Calculated properties

CoNiCu<sub>4</sub>Al<sub>4</sub> (Cm), +0.5% uniaxial strain along [001]; DFT (PBEsol); V/N 12.9 Å³ per atom
MgPb<sub>3</sub>Se<sub>2</sub>Te<sub>2</sub> (R3m), -3% biaxial strain in the (10-10) plane, other dimensions held; DFT (PBEsol) (remark: doubtful: the gap is so narrow that the bands may be inverted); average electron effective mass 0.19 m_0
AlGeTe3 (P21/m), on the lattice of InGeTe3; DFT (PBEsol); avg. NN distance r<sub>NN</sub> 2.721 Å; avg. NN distance at the Al site (4 neighbors) 2.688 Å
Y<sub>3</sub>BiO<sub>7</sub> (Cmcm); SevenNet-0 (machine-learned potential); V/N 14.3 Å³ per atom
La<sub>4</sub>CSeS (Imma); DFT (r2SCAN); V/N 29.3 Å³ per atom
MnPt<sub>3</sub> (P4/mmm), +2.4% biaxial strain in the (001) plane; DFT (PBEsol); theoretical band gap E<sub>g</sub> 0.00 eV
In<sub>3</sub>Al<sub>2</sub>Sb<sub>3</sub>As<sub>2</sub> (Cm); vdW-DF3-opt2 (remark: doubtful: it includes the strain energy of another functional's geometry); ΔE<sub>f</sub> -0.20 eV atom⁻¹
LaPtAu<sub>2</sub> (C2/c); AM05; theoretical band gap E<sub>g</sub> 0.00 eV
ordered In<sub>2</sub>Se<sub>0.5</sub>S<sub>0.5</sub> (R-3m), at 4 GPa; DFT (r2SCAN); V/N 24.1 Å³ per atom
Fe<sub>3</sub>Co<sub>3</sub>Mn<sub>2</sub> (Fmmm); SevenNet-l3i5 (machine-learned potential); bulk modulus 150 GPa
Ti<sub>5</sub>Ta<sub>4</sub>Pt (P4/mmm); MACE-MPA-0 (machine-learned potential); ΔE<sub>f</sub> -0.15 eV atom⁻¹
gallium niobate (C2/m), +3% biaxial strain in the (001) plane; DFT (r2SCAN); strain energy per atom 23.01 meV/atom; avg. in-plane stress (+ = tension) 9.472 GPa
PbSi<sub>3</sub>C<sub>2</sub>Ge<sub>2</sub> (Cm), at 1.5 GPa; SCAN; DOS within ~0.2 eV of E<sub>F</sub> 0.240 states/eV per atom
AuCu<sub>5</sub> (Pmmn), -1.5% uniaxial strain along [001]; PET-OMat-S (machine-learned potential); V/N 12.8 Å³ per atom
MnFeNi<sub>6</sub> (P4/mmm); PET-OMat-S (machine-learned potential); elastic stiffness coefficient c<sub>44</sub> 134.3 GPa; VRH Poisson's ratio 0.268; longitudinal wave velocity of the polycrystalline aggregate 5.845 km s⁻¹; polycrystalline shear wave velocity 3.290 km s⁻¹; Debye temperature from elastic wave velocities 487.7 K
ZrPd5Ga (P4/mmm); HISS; V/N 16.0 Å³ per atom
Be5Fe (F-43m), -1.5% uniaxial strain along [001]; TM; net magnetization 0.26 μB/atom
BaTa<sub>4</sub>C<sub>6</sub> (P4/mmm), +1% uniaxial strain along [110]; SG4; V/N 14.8 Å³ per atom
BiO2 (C2/c); evGW0@r²SCAN; theoretical band gap E<sub>g</sub> 2.56 eV; vs expt.: optical gap = 2.0 eV (monoclinic, powder, UV-Vis diffuse reflectance)
IBr<sub>3</sub> (P-1); HSE06+D3; theoretical band gap E<sub>g</sub> 2.29 eV
Rb<sub>3</sub>CrO<sub>4</sub> (I-42m), on the lattice of K3CrO4; DFT (PBEsol); net magnetization 0.12 μB/atom
Cd<sub>2</sub>ZnWO<sub>6</sub> (P2<sub>1</sub>/c); DFT (r2SCAN) (remark: doubtful); hole effective mass (harmonic mean over directions) 0.732 m_0
C<sub>2</sub>N<sub>2</sub>O<sub>3</sub> (Pnma); r²SCAN+D3(BJ); theoretical band gap E<sub>g</sub> 2.95 eV
In3BAs4 (Cm); SevenNet-l3i5+D3(BJ) (machine-learned potential); V/N 24.0 Å³ per atom